First-principles data

[RPBE on rescaled r2SCAN geometries] cubic Mo₃Si in No. 223, bound N–vacancy pair, with the vacancy on the Si site, (remark: not checked against measurements): base-10 logarithm of the number of vacancies per host atom needed to bind half of the nitrogen atoms at 100 °C = -29.4, base-10 logarithm of the number of vacancies per host atom needed to bind half of the nitrogen atoms at 400 °C = -16.5, base-10 logarithm of the number of vacancies per host atom needed to bind half of the nitrogen atoms at 800 °C = -10.5